We ran r2SCAN meta-GGA on Al3Co4Ti (I4/mmm) and found that its nearest neighbours (Co–Al) is 2.47 Å and its nearest neighbours (Ti–Co) is 2.50 Å.
We ran r2SCAN+rVV10 on NbP2Se8 (P-4n2) and found that its nearest neighbours (P–Se) is 2.15 Å, its nearest neighbours (Se–Se) is 2.29 Å and its nearest neighbours (Nb–Se) is 2.63 Å.
When PtLa2Ge2 (C2/m) is calculated with r2SCAN meta-GGA, the nearest neighbours (Ge–Ge) is 2.51 Å, the nearest neighbours (Pt–Ge) is 2.55 Å, the nearest neighbours (La–Pt) is 3.05 Å and the nearest neighbours (La–Ge) is 3.12 Å.
We ran r2SCAN+rVV10 on La3ScS6 (R-3) and found that its nearest neighbours (Sc–S) is 2.57 Å and its nearest neighbours (La–S) is 2.85 Å.
When Cu6Pd12Ni (R-3) is calculated with r2SCAN meta-GGA, the nearest neighbours (Pd–Cu) is 2.66 Å, the nearest neighbours (Pd–Pd) is 2.66 Å and the nearest neighbours (Ni–Pd) is 2.69 Å.
We ran r2SCAN meta-GGA on PtPbTeO6 (P-31c) and found that its nearest neighbours (Te–O) is 1.95 Å, its nearest neighbours (Pt–O) is 2.02 Å and its nearest neighbours (Pb–O) is 2.54 Å.
We ran r2SCAN meta-GGA on IrAgO4 (P-1) and found that its nearest neighbours (O–O) is 1.41 Å, its nearest neighbours (Ir–O) is 1.82 Å and its nearest neighbours (Ag–O) is 2.21 Å.
We ran r2SCAN+U on Fe2As2O7·2H2O (P21/c) and found that its nearest neighbours (H–O) is 0.97 Å, its nearest neighbours (As–O) is 1.66 Å and its nearest neighbours (Fe–O) is 2.04 Å.
We ran r2SCAN meta-GGA on Y4PtGa3 (Pmm2) and found that its nearest neighbours (Ga–Ga) is 2.61 Å, its nearest neighbours (Pt–Ga) is 2.72 Å, its nearest neighbours (Y–Pt) is 2.97 Å and its nearest neighbours (Y–Ga) is 2.99 Å.
We ran r2SCAN meta-GGA on MnMo3Nb6 (P21/m) and found that its nearest neighbours (Nb–Mo) is 2.74 Å, its nearest neighbours (Nb–Nb) is 2.76 Å and its nearest neighbours (Nb–Mn) is 2.77 Å.
When BaLiClF2 (Cmcm) is calculated with r2SCAN meta-GGA, the nearest neighbours (Li–F) is 1.83 Å, the nearest neighbours (Ba–F) is 2.67 Å and the nearest neighbours (Li–Cl) is 2.86 Å.
We ran r2SCAN meta-GGA on BiCoTi (F-43m) and found that its nearest neighbours (Co–Bi) is 2.59 Å and its nearest neighbours (Ti–Co) is 2.59 Å.
When ZnPtRhY (F-43m) is calculated with r2SCAN meta-GGA, the nearest neighbours (Rh–Zn) is 2.81 Å, the nearest neighbours (Y–Pt) is 2.81 Å and the nearest neighbours (Y–Rh) is 2.81 Å.
We ran r2SCAN+rVV10 on cotunnite-type SnCl2 (Pnma) and found that its nearest neighbours (Sn–Cl) is 2.64 Å.
We ran r2SCAN+U+rVV10 on MnHg2RbBr8 (P-1) and found that its nearest neighbours (Mn–Br) is 2.42 Å, its nearest neighbours (Hg–Br) is 2.58 Å and its nearest neighbours (Rb–Br) is 3.54 Å.
When OsHgCa2O6 (R3) is calculated with r2SCAN meta-GGA, the nearest neighbours (Os–O) is 1.86 Å, the nearest neighbours (Hg–O) is 2.19 Å and the nearest neighbours (Ca–O) is 2.29 Å.
When TlNpSe2F (P21/m) is calculated with r2SCAN+rVV10, the nearest neighbours (Np–F) is 2.08 Å, the nearest neighbours (Np–Se) is 2.80 Å and the nearest neighbours (Tl–F) is 2.86 Å.
When Pd3RhAs2 (Ibam) is calculated with r2SCAN meta-GGA, the nearest neighbours (Pd–As) is 2.40 Å and the nearest neighbours (Rh–As) is 2.44 Å.
We ran r2SCAN meta-GGA on InAgSc2 (P4/mmm) and found that its nearest neighbours (Sc–Ag) is 2.95 Å and its nearest neighbours (Sc–In) is 3.09 Å.
When AgLa2F8 (C2/m) is calculated with r2SCAN meta-GGA, the nearest neighbours (Ag–F) is 2.09 Å and the nearest neighbours (La–F) is 2.35 Å.
We ran r2SCAN meta-GGA on AuPtLa (Imm2) and found that its nearest neighbours (Pt–Au) is 2.73 Å and its nearest neighbours (La–Pt) is 3.06 Å.
We ran r2SCAN meta-GGA on GaIrRhMn (F-43m) and found that its nearest neighbours (Mn–Ir) is 2.62 Å, its nearest neighbours (Mn–Rh) is 2.62 Å and its nearest neighbours (Rh–Ga) is 2.62 Å.
We ran r2SCAN meta-GGA on Zr3Pd2Ga4 (C2/m) and found that its nearest neighbours (Pd–Ga) is 2.54 Å and its nearest neighbours (Zr–Ga) is 2.85 Å.
When LaPb2NaCl8 (P2/m) is calculated with r2SCAN+rVV10, the nearest neighbours (Na–Cl) is 2.78 Å, the nearest neighbours (La–Cl) is 2.79 Å and the nearest neighbours (Pb–Cl) is 2.80 Å.
We ran r2SCAN meta-GGA on Sc2In (P-62m) and found that its nearest neighbours (Sc–In) is 2.96 Å.
When Nb3ScBa4O12 (Im-3m) is calculated with r2SCAN meta-GGA, the nearest neighbours (Nb–O) is 2.00 Å, the nearest neighbours (Sc–O) is 2.11 Å and the nearest neighbours (Ba–O) is 2.91 Å.
When AlInBa (Pnma) is calculated with r2SCAN meta-GGA, the nearest neighbours (In–Al) is 2.91 Å and the nearest neighbours (Ba–Al) is 3.44 Å.
We ran r2SCAN meta-GGA on YbBeH4 (C2/c) and found that its nearest neighbours (Be–H) is 1.40 Å and its nearest neighbours (Yb–H) is 2.18 Å.
When Ag2Pd8Ni (C2/m) is calculated with r2SCAN meta-GGA, the nearest neighbours (Ni–Pd) is 2.67 Å, the nearest neighbours (Pd–Pd) is 2.68 Å and the nearest neighbours (Pd–Ag) is 2.78 Å.
When EuLaTe4 (P4mm) is calculated with r2SCAN+rVV10, the nearest neighbours (Te–Te) is 3.16 Å, the nearest neighbours (Eu–Te) is 3.26 Å and the nearest neighbours (La–Te) is 3.26 Å.
We ran r2SCAN meta-GGA on La2W2N5H (Amm2) and found that its nearest neighbours (W–N) is 1.90 Å, its nearest neighbours (W–H) is 2.02 Å, its nearest neighbours (La–H) is 2.59 Å and its nearest neighbours (La–N) is 2.66 Å.
We ran r2SCAN+rVV10 on CuRb2CsO2 (I4/mmm) and found that its nearest neighbours (Cu–O) is 1.78 Å, its nearest neighbours (Rb–O) is 2.77 Å and its nearest neighbours (Cs–Cu) is 3.54 Å.